perovskite CaSnO3 (001) on SnO2 (100) by r2SCAN+rVV10 => W_sep 2.22 J/m², shortest distance across the interface 2.03 Å, interfacial dipole -2.11 eV
trigonal La2O3 (0001) on MnPS3 (001) by r2SCAN+rVV10 => W_sep 0.308 J/m², shortest distance across the interface 3.09 Å, interfacial dipole 0.217 eV
Ir (100) contact to cubic C (110), coincidence cell 3 by r2SCAN+rVV10 with HSE06 band edges (remark: this method failed a lab check: a barrier's change between two metals on one substrate) => Ec − EF at the interface 4.13 eV, EF − Ev at the interface 1.18 eV
film of hexagonal ZnS (10-10) [4H polytype] on Bi2O2S (011), coincidence cell 2 by r2SCAN+rVV10 with HSE06 band edges => valence band offset ΔEv (positive if lower in Bi2O2S) 0.0561 eV, conduction band offset ΔEc (positive if lower in Bi2O2S) 2.16 eV
Ag2F (01-11) on MgBr2 (0001) by r2SCAN+rVV10 (remark: this method failed a lab check: work of separation) => W_sep 0.350 J/m²
hexagonal NbN (10-11) on MgAl2O4 (110), coincidence cell 2 by r2SCAN+rVV10 (remark: this method failed a lab check: work of separation) => W_sep 2.59 J/m²
YMgIr (P-62m) by r²SCAN => formation enthalpy -0.71 eV/atom
TaTe4 (100) contact to SnO2 (110) by r2SCAN+rVV10 with HSE06 band edges (remark: this method failed a lab check: a barrier's change between two metals on one substrate) => Ec − EF at the interface -0.333 eV, EF − Ev at the interface 3.19 eV
rock salt-structured HfN (110)–Ru (0001) interface by r2SCAN+rVV10 => W_sep 4.17 J/m², work of adhesion (capped at twice the metal surface energy) 4.17 J/m², equilibrium wetting angle θeq 73.4 degrees, interfacial separation 2.13 Å
hexagonal BN (0001) on Sb2S3 (100) by r2SCAN+rVV10 => W_sep 0.247 J/m², shortest distance across the interface 3.15 Å, interfacial dipole -0.105 eV
1L-ZrSe3 in contact with Pt (100) by r2SCAN+rVV10 with HSE06 band edges (remark: the sheet didn't stay whole; this method failed a lab check: a barrier's change between two contacts, against spectra) => Ec − EF at the interface 0.247 eV, EF − Ev at the interface 0.977 eV
Fm-3m CaS(100) on P-3m1 CaCd2Sb2(0001) by r2SCAN+rVV10 with HSE06 band edges => valence band offset ΔEv (positive if lower in CaCd2Sb2) -2.31 eV, conduction band offset ΔEc (positive if lower in CaCd2Sb2) 0.504 eV